the reaction chain-C6* → CCCC* + C2* on Ru(10-15), chain-C6: a chain of bare carbon atoms by RPBE//rev-vdW-DF2 (remark: not checked against measurements) → reaction energy (each species adsorbed separately) -0.79 eV